| Crystal | Functional | Remark | Reaction energy (each species adsorbed separately) [eV] |
|---|---|---|---|
| the reaction CH2CHCH* → CHCHCH* + H* on Si-terminated C54-TiSi2(111) | optB88-vdW//rev-vdW-DF2 | not checked against measurements | -0.07 |